cubic Fe₅V₃ (Im-3m) by DFT (r2SCAN) => optical dielectric constant (real part, 633 nm) 2.1, imaginary part of the dielectric function at 633 nm 20